First-principles data

(11-20) slab in vacuum with 11 cation layers cleaved from bulk wurtzite ZnO (space group P6_3mc), no adsorbates by r2SCAN+rVV10 (remark: not checked against measurements) → surface formation energy (mean of both faces) 1.35 J/m^2, energy relative to bulk wurtzite (P63mc) 222.9 meV per cation, absolute value of the vacuum-level discontinuity across the film 0.00 eV
B3 aluminum arsenide, Zn substituting for Al (ZnAl), each chemical potential set to the energy per atom of the pure element by r2SCAN with HSE06 band edges (remark: not checked against measurements) → E_form (E_F at midgap) 0.89 eV, ground-state defect charge for E_F − E_V = E_g/2 -1 e
aqueous cleavage of the Ge-Si bond of Ge(OSiH3)3-SiH3 (a cluster model of SiGe under its native oxide) by F⁻, 1 M etchant, 3 more waters treated explicitly, associative channel by ωB97M-V/C-PCM//B3LYP-D4 (remark: this method missed its lab check; no saddle was found, so a constrained structure stands in for it; in ωB97M-V/SMD it lies below a neighboring minimum, so is no barrier from that side) → G(TS1) − G(separated reactants) for Ge–F formation at 25 °C 33.3 kJ/mol
non-crystalline In2O3, In atom (bonded to 6 O; 2.60 Å from the defect) at interstitial H (charge +1; as a hydroxyl; nearest metals In at 2.5 Å, In at 2.5 Å, In at 2.6 Å, In at 2.7 Å and In at 2.8 Å) by r²SCAN (remark: not checked against measurements; a learned potential made the glass; without the cell's charged background, about 0.2 eV higher per unit of positive charge; with the core hole its sign may differ) → In 1s binding energy shift in the initial-state approximation, relative to the In mean in the pristine film 0.22 eV, In 1s binding energy shift in the initial-state approximation, relative to the same atom without the defect 0.20 eV
gas-phase ion-pair formation e⁻ + TiCp2Cl → TiCpCl⁺ + Cp⁻ + e⁻ by B2GP-PLYP-D3(BJ)//ωB97X-D3(BJ) (remark: not checked against measurements) → thermochemical threshold at 0 K 8.70 eV
3C-SiC (F-43m) with Sb on 3.7% of the C sites (1.8×10²¹ cm⁻³), periodic array of neutral dopants, at the undoped r2SCAN lattice, no spin-orbit coupling by r²SCAN (remark: not checked against measurements) → doped-to-undoped band velocity ratio at the Fermi surface, corrected for supercell band folding 0.99, Fermi-surface spectral weight of the unfolded band 81 %, Sb-derived fraction of the band at the Fermi level E_F 5.6 %, fraction of the band on the replaced host atom prior to doping, at the Fermi surface 1.1 %
I⁻ formation from gaseous PH2I by electron-induced ion-pair dissociation, leaving PH2⁺ by ωB97M-V//ωB97X-D3(BJ) (remark: not checked against measurements) → thermochemical threshold at 0 K 8.85 eV
amorphous In-Ga-Zn oxide (In:Ga:Zn = 3:2:1), O atom (bonded to 4 In; 3.97 Å from the defect) at interstitial H (charge -1; as H on metal; nearest metals In at 1.9 Å, In at 1.9 Å, Zn at 2.7 Å, In at 3.2 Å and In at 3.3 Å) by HSE06 on r2SCAN geometries (remark: such values missed their lab check; a learned potential made the glass; usually not the lowest form at this charge) → ¹⁷O quadrupole coupling constant (C_Q) -2.15 MHz
amorphous gallium-zinc oxide (1:1 Ga:Zn), Zn atom (bonded to 5 O; 3.91 Å from the defect) at an O vacancy holding one H (charge -1; as H on metal; the missing O was bonded to 2 Ga and 2 Zn; nearest metals Ga at 1.5 Å, Ga at 1.6 Å, Zn at 1.9 Å, Zn at 2.4 Å and Zn at 2.9 Å) by LAK on r2SCAN geometries (remark: such values missed their lab check; a learned potential made the glass; metals trap two of the electrons, and in HSE06 such forms are almost never as stable as charge +1; the sign means little, as η is near 1) → zinc-67 quadrupolar coupling C_Q -14.2 MHz
2H-molybdenum ditelluride (P6_3/mmc), Ti substituting for Mo (TiMo) by r2SCAN+rVV10 (remark: this charge state isn't settled) → Ti–Te nearest-neighbour bond length for charge 0 2.72 Å, off-centre displacement of the Ti atom at charge 0 0.02 Å
one Cu adatom on Cu(100) with substitutional Ni at x = 0.25 in the first atomic layer by r2SCAN+rVV10 (remark: the added element's arrangement is assumed) → closest Cu separation at the diffusion saddle point (lowest-barrier hop) 2.27 Å, transition-state height above the clean surface's topmost atom, for the lowest-barrier hop 1.80 Å, Bader charge at the saddle point for the most favorable hop 0.03 e, magnitude of the adatom's Hirshfeld spin moment at the transition state of the lowest-barrier hop 0.00 Bohr magnetons
GaLi (Fd-3m), r2SCAN-relaxed structure by HSE06 + Boltzmann transport with a constant mean free path (remark: the same calculation in r2SCAN missed its lab check; may not be converged) → apparent carrier concentration from the magnitude of the mean Hall coefficient at 295 K 0.297 ×10²² cm⁻³, Hall mobility μ_H at 295 K per nanometer of mean free path 2.48 cm²/(V s)